Ti4Mn16Al3Ga (P-43m) / PET-OMat-S (machine-learned potential) / incompressibility 186 GPa
Nb4SnC2P (P-6m2) / SevenNet-l3i5 (machine-learned potential) / G_VRH 60.20 GPa / modulus of elasticity (Hill average) 161.6 GPa / C11 245.1 GPa / C12 114.5 GPa / C13 138.8 GPa / C33 261.9 GPa
Cd2SnGeAs4 (I-42m) / HISS / theoretical bandgap energy 0.00 eV
A15 Mo3Sn (Pm-3n), Mn substituting for Mo, 1 in 24 / hybrid DFT (HSE06) / density of states within about 0.4 eV of the Fermi energy 0.448 states/eV per atom / spin polarization around the Fermi energy 1.11 % / largest on-site spin moment 4.008 μB
MnNi3 (P6_3/mmc), (0001) slab, 4.0 Å film / HISS (remark: doubtful) / electron work function 3.95 eV
PtBiSe (P2_13), W replacing Bi, 1 in 8 / DFT (r2SCAN) / ΔE_sub 2.65 eV
SrIr2O6 (P-31m) / r²SCAN-L / V/N 14.1 Å^3/atom
AgCu9 (C2/m) / PET-MAD-S 1.6 (machine-learned potential) / formation energy from the elements 0.04 eV/atom
perovskite CaFeO3 (Pnma), (100) slab, 5.3 Å film / r²SCAN+SOC / electron affinity χ 5.41 eV
Ca, (0001) film, about 13 Å thick, with La for the outermost Ca / DFT-PBEsol / electron work function 2.98 eV
In2Ga6Se7S (P3m1), Cl substituting for Se (site 3 of 7), 1 in 21 / r²SCAN+D3(BJ) / ΔE_sub 1.02 eV
CoAuCu4Sn6 (P-3m1) / DFT (r2SCAN) / incompressibility 97 GPa
K2PbZrTe4 (P2/m), neutral Pb-on-Te antisite (next to 3 K, 1 Pb and 2 Zr), 32-atom cell, from the pure elements / DFT-PBEsol / defect formation enthalpy ΔHf 2.64 eV
Nb2WCo9 (P4/mmm), Mo replacing Nb, 1 in 8 / r²SCAN+SOC (remark: doubtful: it includes the strain energy of another functional's geometry) / ΔE_sub 0.76 eV
MgCd2SSe2 (Cmc2_1), (100) slab, 6.3 Å film / hybrid DFT (HSE06) / electron affinity χ 3.59 eV
Ni5As (C2/m), (110) slab, 8.1 Å film / hybrid DFT (HSE06) (remark: doubtful: it includes the strain energy of another functional's geometry) / specific surface energy 1.71 J/m^2